First-principles data

## LaSi2 (I4_1/amd, No. 141), Va_Si
RPBE + defect scattering theory results
remark: not checked against measurements
direction-averaged residual resistivity per atomic percent in the dilute limit: 21.3 μΩ cm per at.%